Simulation summary

Within r2SCAN+rVV10//rev-vdW-DF2, H2_ads → 2 H_ads on Mo(110) (CO precoverage = 12.5 nm⁻²) (slab area 1.12 × 10⁻¹⁴ cm² per cell) (remark: the same calculation in rev-vdW-DF2 missed its lab check on clean surfaces' barriers; it binds differently on the clean surface) is found to have an ETS(covered) − ETS(clean), both relative to the gas phase of 1.03 eV.
RuO4* → RuO3* + O* on Ru(0001) precovered with 7.9 CO/nm² (slab area 1.02 × 10⁻¹⁴ cm² per cell) was studied in optB88-vdW//rev-vdW-DF2 (remark: the same calculation in rev-vdW-DF2 missed its lab check on clean surfaces' barriers; the clean surface's value is doubtful; the top lies below the separated reactants or products), where its ETS(covered) − ETS(clean), both relative to the gas phase equals 1.13 eV.